compound	symmetry	system	method	remark	result	measured
Fe9Al2Pt	P-3m1	on the lattice of Fe9Al2In	PBEsol	-	bulk modulus 159 GPa	-
CoCu$_3$Sn$_4$	P$\bar{3}$m1, trigonal	-	MACE-MPA-0 (machine-learned potential)	without LO-TO splitting	highest zone-center phonon frequency 204 cm-1	-
ordered PbMg$_3$Se$_2$Te$_{1.5}$S$_{0.5}$	Fmm2, orthorhombic	-	HSE06	-	formation energy -1.01 eV/atom	-
Sc2Se3	Immm	-	HSE03+SOC	-	calculated band gap 1.06 eV	Sc2Se3 (Fddd): band gap 2.13 eV
MgTe	P42/mnm	-0.5% uniaxial strain along [100]	HSE06+BSE	-	reflectance at 589 nm 21.54 %; refractive index at 589 nm 2.732	-
ZrTl$_2$Ga	I4/mmm, tetragonal	-	PET-OMat-S (machine-learned potential)	-	volume 22.4 Å³/atom	-
ordered Ta$_{0.75}$Nb$_{0.25}$Co$_2$Ga	Pm$\bar{3}$m, cubic	ferromagnetic order	LDA	-	density of states within about 0.4 eV of the Fermi level 0.838 states/eV per atom; spin polarisation near the Fermi level -6.94 %; largest spin moment on one atom 0.631 μB	-
C$_2$P$_4$O$_4$Se$_3$	C2/c, monoclinic	-	SevenNet-0+D3(BJ) (machine-learned potential)	without LO-TO splitting	highest zone-center phonon frequency 1268 cm-1	-